First-principles data

PBEsol predicts that Rh self-diffusion along the coincidence interface of Rh(111) with N-terminated wurtzite AlN(000-1) (matched at 4:3 surface cells, rotated by 30°, AlN strained by -0.1% and -0.1%) (remark: the same calculation in r2SCAN missed its lab check; an idealized interface; may depend on the cell's width) has an energy of formation of a Rh vacancy of 0.63 eV and an E$_f$(Rh_i) of 5.11 eV.
PBEsol gives Rh self-diffusion along the coincidence interface of Rh(111) with TiN(001) (domain-matched at 16:11 surface unit cells, 4.3° twist, TiN carrying strains of 2.4% and -0.8%) (remark: the same calculation in r2SCAN missed its lab check; an idealized interface) an energy of formation of a Rh vacancy of 1.17 eV and an E$_f$(Rh_i) of 3.99 eV.
PBEsol gives Rh self-diffusion in bulk fcc Rh (remark: the same calculation in r2SCAN missed its lab check) an energy of formation of a Rh vacancy of 2.05 eV and an E$_f$(Rh_i) of 7.09 eV.